{"formula": "Ru substituting for Ni at the (110) twin boundary in MnP-type NiSi", "case": "2.94 solute atoms per nm²", "xc": "r2SCAN", "shortest ruthenium-silicon distance [angstrom]": 2.34, "shortest ruthenium-nickel distance [angstrom]": 2.65, "Bader charge q_B of the Ru impurity [e]": -0.97, "expansion normal to the boundary relative to the clean boundary [angstrom]": 0.07}
{"formula": "Ru on the Si site at the Σ11 (113)[1-10] symmetric tilt grain boundary of fluorite-structured CoSi2", "case": "boundary loaded with 1.07 solute atoms per nm²", "xc": "r2SCAN", "shortest ruthenium-silicon distance [angstrom]": 2.40, "shortest ruthenium-cobalt distance [angstrom]": 2.69, "expansion normal to the boundary relative to the clean boundary [angstrom]": -0.03}